PET-MAD-S 1.6 (machine-learned potential) run on InPd4Bi3 (Imm2) finished: cell volume per atom = 22 Å³ per atom
DFT-LDA run on Ga7AlAs2Sb6 (Cm) finished: computed energy gap between occupied and unoccupied states = 0.000 eV